First-principles data

compound, symmetry, method, λ at the reflectance dip [nm], R at the reflectance dip [%]
NbFeCoIn, F-43m, DFT-r2SCAN, 560, 50
Mg₂AgGe₂, P4/mbm, DFT-r2SCAN, 580, 47
Pt₂AlSn₄, R3̄m, DFT-r2SCAN, 650, 61
Sr2InGe2, P4/mbm, DFT-r2SCAN, 400, 41
Y₃CuGa₃Sn₂, P6̄2m, DFT-r2SCAN, 660, 53
Sr3Ni3Zn, Cmcm, DFT-r2SCAN, 470, 50
Hf₄AuC₂As, P6̄m2, DFT-r2SCAN, 460, 35
Mg₅Pd₄Zn₄, I4/m, DFT-r2SCAN, 510, 65
Ba₂Ag₃SnSb₄, P4̄m2, r2SCAN+rVV10, 690, 44
Nb₂Fe₃Ru, P6₃/mmc, DFT-r2SCAN, 430, 57
Hf₃Zn₂Ga₄, C2/m, DFT-r2SCAN, 440, 47
Sc₃AgN, Imma, DFT-r2SCAN, 440, 37
Ti4SiAsN2, P-6m2, DFT-r2SCAN, 720, 53
Zr₄InAlN₂, P6̄m2, DFT-r2SCAN, 650, 50
Y8As3PS3, R-3m, DFT-r2SCAN, 580, 16
TiTa₄Nb, P3̄m1, DFT-r2SCAN, 540, 38